Computed values

Within HSE06 (our DFT code, free layers: 2, layers: 4), O on Co(0001) under -3.5% strain is found to have an O adsorption energy at 1/4 ML coverage of -2.52 eV and a work function shift at 1/4 ML coverage of 0.77 eV. C for Si in the film (site 1, with 4 Si as neighbours) at a contact of amorphous Ti0.33Si0.67 on Si, sample 4 was studied in r2SCAN, where its ΔV (doped − undoped) equals -19.0 Å^3, its residual ΔE after dopant removal equals 0.0015 eV and its magnitude of the residual volume change after removing the dopant equals 0.083 Å^3. the S-segregated Σ5(210) boundary in Rh (interstitial position 1) was studied in r2SCAN (VASP, on a learned potential's structure, cutoff ev: 450, mesh ang: 32, semicore: True), where its segregation energy normalized by the number of defects equals -1.96 eV. Al in a void of the film (site 1, with 2 Ti and 6 Si as neighbours) at a contact of amorphous Ti0.50Si0.50 on Si, wide sample 3 was studied in r2SCAN (VASP, unrelaxed), where its E_seg (bulk → site) equals 0.59 eV and its electron Schottky barrier shift Δφ_Bn equals 0.009 eV. Within r2SCAN, a Σ7(123) molybdenum grain boundary containing an interstitial oxygen impurity at site 1 is found to have a grain boundary expansion of 0.495 angstrom and an area-specific resistance (ASR) of 1.109 fΩ m². Within the mean of r2SCAN and BEEF-vdW, oxygen adsorbed on -2.5%-strained Ni(111) with a subsurface Cu layer (remark: a layer is far from its own lattice) is found to have an O adsorption energy at 1/4 ML coverage of -2.39 eV, a differential O chemisorption energy (1/4 → 1/2 ML) of -1.08 eV, a differential O adsorption energy from 1/2 to 1 ML of 0.58 eV and an energy cost of switching the first and second atomic layers with O on the surface of 0.39 eV per atom. O* on the Pt(111)-supported Tc monolayer with +4% applied strain was studied in the mean of r2SCAN and BEEF-vdW, where its O adsorption energy at 1/4 ML coverage equals -4.11 eV, its differential O chemisorption energy (1/4 → 1/2 ML) equals -3.58 eV and its energy cost of switching the first and second atomic layers with O on the surface equals 0.53 eV per atom. the Mo Σ11(113) grain boundary with S at interstitial site 2 was studied in r2SCAN, where its grain boundary expansion equals 0.558 angstrom and its area-specific resistance (ASR) equals 1.028 fΩ m².